Simulation summary

With r²SCAN+U, we obtain for an alpha-Cr₂O₃(011̄2) slab an ionisation energy of 5.4 eV.

Calculations on the (110) surface of BaGeSb2 (space group I-42d) with r2SCAN yield an ionisation energy of 3.9 eV.

With r2SCAN, we obtain for the (010) surface of TiP2Se6 (space group Fdd2) an ionisation energy of 6.2 eV.

Calculations on a RbPO₃(110) slab (space group #71) with r2SCAN yield an ionisation energy of 6.8 eV.

Calculations on the (110) surface of NaSi2N3 (space group Cmc21) with r2SCAN yield an ionisation energy of 4.5 eV.

With r2SCAN, we obtain for a KFeS₂(010) slab (space group #15) an ionisation energy of 4.6 eV.

Calculations on the (100) surface of SrFe2ScAsO3 (space group I4mm) with r2SCAN yield an ionisation energy of 3.1 eV.

With r²SCAN+U, we obtain for a double perovskite Ca₂FeOsO₆(113̄) slab an ionisation energy of 4.9 eV.

Calculations on a MnFeF₅(101) slab (space group #51) with r²SCAN+U yield an ionisation energy of 6.8 eV.

With r2SCAN, we obtain for a MgCd₃S₄(102) slab (space group #121) an ionisation energy of 6.4 eV.

With r2SCAN, we obtain for a BeSnAsP(010) slab (space group #9) an ionisation energy of 5.2 eV.

With r2SCAN, we obtain for a ZnHf₂O₅(110) slab (space group #63) an ionisation energy of 7.1 eV.